We ran r2SCAN on arsenic incorporated on the germanium sublattice (As_{Ge}) (site 2 of 3) in Sn3Si4Ge7 (R3) (on 1 of 14 sublattice sites) (remark: doubtful: the k-mesh, or the interpolation on it, may be too coarse) and found that its substitution energy is 0.52 eV. We ran HSE06 on a (110) thin film of AlRu4Ta2Ti (thickness ~9 Å, Ag replacing the outermost Al atoms) and found that its electronic density of states near the Fermi level (within about 0.2 eV) is 0.477 states/eV per atom.